First-principles data

Task: estimate the r2SCAN+U result for Fe1 Nb1 O6 Sr2 (P4/mmm).
Answer: mean Sr Bader volume 16.2 Å3, mean Fe Bader volume 7.4 Å3, mean Nb Bader volume 8.5 Å3 and mean O Bader volume 13.0 Å3

Q: What does r2SCAN meta-GGA give for Ga6 Hf1 Mg1 (P4/mmm)?
A: The mean Mg Bader volume is 5.9 Å3, the mean Hf Bader volume is 15.2 Å3 and the mean Ga Bader volume is 19.2 Å3.